DFT results

1. Y2HfN3 [C2/m]: r²SCAN+SOC volume 13 Å³/atom
2. zinc-blende BeS: OFR2 volume 14 Å³/atom